Q: What does r²SCAN give for the (110) surface of ZnHfN2 in I-42d (9.9 Å film)?
A: The surface energy is 1.8 J/m².

Task: estimate the LDA result for a (100)-oriented surface of Co₄Ni₅ in I4/mmm (11.0 Å slab) (remark: doubtful: it includes the strain energy of another functional's geometry).
Answer: surface energy 3.3 J/m²

Q: What does HSE06 give for the (110) surface of Ti2Rh in I4/mmm (4.3 Å film) (remark: doubtful: it includes the strain energy of another functional's geometry)?
A: The surface energy is 2.3 J/m².

Q: What does r2SCAN+rVV10 give for the (110) surface of WRh in P4/mmm (5.8 Å film) (remark: doubtful: it includes the strain energy of another functional's geometry)?
A: The surface energy is 3.8 J/m².

Q: What does PET-OMat-S (machine-learned potential) give for a (100)-oriented surface of SrAu₂SnSe₄ in I222 (10.2 Å slab)?
A: The surface energy is 0.5 J/m².

Q: What does vdW-DF3-opt1 give for a (100)-oriented surface of Pd₃Ag₄ in Immm (7.0 Å slab) (remark: doubtful: it includes the strain energy of another functional's geometry)?
A: The surface energy is 1.6 J/m².

Q: What does BLYP give for the (10-10) surface of Sc4RhCu2Ga in R-3m (5.3 Å film) (remark: doubtful: it includes the strain energy of another functional's geometry)?
A: The surface energy is 1.2 J/m².

Q: What does LDA give for a (100)-oriented surface of rutile-type RuO₂ (11.2 Å slab) (remark: doubtful: it includes the strain energy of another functional's geometry)?
A: The surface energy is 2.0 J/m².

Task: estimate the r²SCAN result for the (110) surface of CdSn4Se5 in I4/m (13.2 Å film).
Answer: surface energy 0.2 J/m²

Task: estimate the PBEsol result for a (112̄0)-oriented surface of ZnSe in R3m (6.0 Å slab).
Answer: surface energy 0.4 J/m²
Measurements on ZnSe (F-43m) find a surface energy of 0.6 J/m² ((110) face, fracture energy, fracture experiments).

Task: estimate the PET-MAD-S 1.6 (machine-learned potential) result for a (010)-oriented surface of NaLiTe in Pnma (4.6 Å slab).
Answer: surface energy 0.4 J/m²

Q: What does HSE06 give for a (010)-oriented surface of double perovskite Ca₂MgWO₆ (8.3 Å slab)?
A: The surface energy is 1.4 J/m².

Q: What does optB86b-vdW give for a (001)-oriented surface of CoGe in Pnma (12.1 Å slab) (remark: doubtful: it includes the strain energy of another functional's geometry)?
A: The surface energy is 2.1 J/m².

Task: estimate the PBEsol result for a (001)-oriented surface of FePTe in P2₁/c (13.7 Å slab).
Answer: surface energy 1.3 J/m²

Task: estimate the LDA result for the (010) surface of SrPdNiGa5 in Imm2 (14.2 Å film) (remark: doubtful: it includes the strain energy of another functional's geometry).
Answer: surface energy 1.3 J/m²

Task: estimate the r²SCAN result for a (112̄0)-oriented surface of AgIn₃ in P6̄m2 (8.1 Å slab) (remark: doubtful: the cells may differ in a second way, such as a distortion that only some of them made, so their differences needn't come from the stated change).
Answer: surface energy 0.3 J/m²